Computed values

## the second transition state in the aqueous cleavage of the Si-Si bond of Si(OSiH3)3-SiH3 (a cluster model of silicon under its native oxide) by water, 3 further explicit waters, in pure water, associative path; at this point: H transfer
B3LYP-D4/C-PCM results
Si-Si bond distance (bond to the leaving group): 2.352 Å
modulus of the imaginary frequency ω_i: 449 cm^-1

## gaseous Si(SiH3)F3⁻, doublet, anion of: trifluoro(silyl)silane
ωB97X-D3(BJ) results
remark: the ion is at best metastable
separation between the silicon atoms: 2.436 Å
distance from the Si centre to the nearest ligand F atom: 1.639 Å
maximum Si–F distance (central atom to ligand): 1.661 Å
smallest F-Si-F angle (at the central atom): 97 degrees
largest F-Si-F angle (at the central atom): 103 degrees
smallest F-Si-Si angle (at the central atom): 102 degrees

## first intermediate in the aqueous cleavage of the Si-Si bond of Si(OH)2F-SiH3 (a cluster model of silicon) by OH⁻, 3 further explicit waters, etchant at 1 mol/L, associative path; at this point: adduct
B3LYP-D4/C-PCM results
Si-Si bond distance (bond to the leaving group): 2.355 Å

## first transition state in the aqueous oxidation of the Si-Si bond of SiH(SiH3)2-SiH3 (a cluster model of silicon) by H2O2 with HF, 3 further explicit waters, etchant at 1 mol/L, its parts already together, multistep oxidation; at this point: Si-O forms and 4 H transfers
B3LYP-D4/C-PCM results
Si-Si bond distance (bond to the leaving group): 2.351 Å
modulus of the imaginary frequency ω_i: 184 cm^-1